Calculated properties

With ωB97X-D3(BJ), we obtain for gaseous PhPO3H2⁻ (doublet, anion of: phenylphosphonic acid) (remark: the ion is at best metastable) a spin population on each OH group (Hirshfeld) of 0.02, a Hirshfeld spin density on P of 0.10, a Hirshfeld atomic spin population of the O with no bonded H neighbors of 0.02, a Hirshfeld atomic spin population of the C with no bonded H neighbors of 0.20, a lowest Hirshfeld spin population among the CH groups of 0 and a highest CH group spin population (Hirshfeld) of 0.31.